Simulation summary

Within PBEsol on HSE06 geometries, C on O's site next to Mg on Hf's site in monoclinic HfO2 [P21/c] (charge -1, spin 1/2, on the O site with 3 Hf at a mean 2.08 Å, about C1 symmetry, nucleus: Mg with 6 O at 2.10 to 2.30 Å and 1 C at 2.34 Å, part of the defect, 2.34 Å from the atom with the most spin) (remark: this charge is never the stable one) is found to have a quadrupole coupling eQVzz/h of ²⁵Mg of 3.70 MHz and a net spin on the atom (in its Voronoi cell) of 0.010 electrons.
Within DD-PBE0 on HSE06 geometries, the Li_Mg–N_O center in MgO (charge +1, spin 1/2, about C1 symmetry, nucleus: Mg with 5 O at 2.04 to 2.12 Å and 1 N at 2.32 Å, 2.32 Å from the atom with the most spin, mean of 2 alike) (remark: this charge is never the stable one) is found to have a quadrupole coupling eQVzz/h of ²⁵Mg of 6.56 MHz and a net spin on the atom (in its Voronoi cell) of 0.026 electrons.
The As_Si–Mg_Si center in 4H-SiC (4H polytype, charge 0, spin 1/2, on the quasi-cubic site of Si and the quasi-cubic site of Si, about C1 symmetry, nucleus: Mg with 4 C at 2.06 to 2.17 Å, part of the defect, 2.17 Å from the atom with the most spin) was studied in DD-PBE0 on HSE06 geometries, where its quadrupole coupling eQVzz/h of ²⁵Mg equals 15.3 MHz and its net spin on the atom (in its Voronoi cell) equals 0.052 electrons.
The Mg_Ga–Mg_Ga center in beta-Ga2O3 [C2/m] (charge 0, spin 1, on the Ga site with 4 O at a mean 1.84 Å and the Ga site with 6 O at a mean 2.00 Å, about C1 symmetry, nucleus: Mg with 6 O at 2.01 to 2.13 Å, part of the defect, 2.08 Å from the atom with the most spin) was studied in HSE, where its quadrupole coupling eQVzz/h of ²⁵Mg equals -4.54 MHz, its field-gradient asymmetry η equals 0.82, its net spin on the atom (in its Voronoi cell) equals -0.004 electrons, its net s spin on the atom (in its PAW sphere) equals -0.001 electrons and its net p spin on the atom (in its PAW sphere) equals -0.001 electrons.
Within PBEsol on HSE06 geometries, the Mg_C–V_C center in C [Fd-3m] (charge -2, spin 1, about D3d symmetry, nucleus: Mg with 6 C at 2.06 to 2.07 Å, part of the defect, 2.06 Å from the atom with the most spin) is found to have a quadrupole coupling eQVzz/h of ²⁵Mg of -8.28 MHz and a net spin on the atom (in its Voronoi cell) of 0.065 electrons.
The Hf_Al–Mg_Al center in alpha-Al2O3 [R-3c] (charge +1, spin 1/2, about C1 symmetry, nucleus: Mg with 6 O at 1.89 to 2.36 Å, part of the defect, 2.36 Å from the atom with the most spin) was studied in PBEsol on HSE06 geometries, where its quadrupole coupling eQVzz/h of ²⁵Mg equals 9.26 MHz and its net spin on the atom (in its Voronoi cell) equals 0.005 electrons.